Within DFT-PBE, LaAsS [Pnma] is found to have a formation energy of -1.67 eV/atom.
Within DFT-HSE06, Nb₃Ba₂RbO₁₀ [Amm2] is found to have a calculated least direct gap of 3.23 eV.